Computed values

Al(N(CH3)2)I_ads → Al(N(CH3)2)_ads + I_ads on Al3Ti(110) (Al termination) was studied in rev-vdW-DF2, where its aluminum-iodine distance in the activated complex (bond being broken) equals 3.40 Å, its magnitude of the imaginary vibrational wavenumber at the saddle point, slab kept rigid equals 37 1/cm, its net Bader charge on the adsorbate in the activated complex equals -1.01 e and its zero-point energy correction to the forward activation energy equals -0.01 eV.
Within rev-vdW-DF2, surface decomposition of Al(CH3O)I2* to Al(CH3O)I* + I* on the Al termination of Al3Ta(110) is found to have an aluminum-iodine distance in the activated complex (bond being broken) of 5.00 Å, a magnitude of the imaginary vibrational wavenumber at the saddle point, slab kept rigid of 17 1/cm, a net Bader charge on the adsorbate in the activated complex of -1.06 e and a zero-point energy correction to the forward activation energy of -0.01 eV.
the reaction Al(CH3)2I* → Al(CH3)2* + I* on Mo(111) was studied in rev-vdW-DF2, where its aluminum-iodine distance in the activated complex (bond being broken) equals 3.90 Å, its magnitude of the imaginary vibrational wavenumber at the saddle point, slab kept rigid equals 32 1/cm, its net Bader charge on the adsorbate in the activated complex equals -0.31 e and its zero-point energy correction to the forward activation energy equals 0.01 eV.
AlH2I(a) → AlH2(a) + I(a) on NiAl(110)-Al/Ni was studied in rev-vdW-DF2, where its aluminum-iodine distance in the activated complex (bond being broken) equals 2.96 Å, its magnitude of the imaginary vibrational wavenumber at the saddle point, slab kept rigid equals 24 1/cm, its net Bader charge on the adsorbate in the activated complex equals 0.12 e and its zero-point energy correction to the forward activation energy equals -0.03 eV.
the reaction AlCl2I* → AlCl2* + I* on Al-terminated γ-TiAl(110) was studied in rev-vdW-DF2 (remark: the saddle is mainly another motion than the bond's breaking), where its aluminum-iodine distance in the activated complex (bond being broken) equals 2.85 Å, its magnitude of the imaginary vibrational wavenumber at the saddle point, slab kept rigid equals 17 1/cm, its net Bader charge on the adsorbate in the activated complex equals -1.24 e and its zero-point energy correction to the forward activation energy equals -0.01 eV.